Q: What does DFT-HSE06 give for CdBa₂SeO₆ [#225]?
A: The atomic volume is 13.6 Å³ per atom.

Q: What does DFT-PBEsol give for InGaSrS₄ [#125]?
A: The atomic volume is 23.8 Å³ per atom.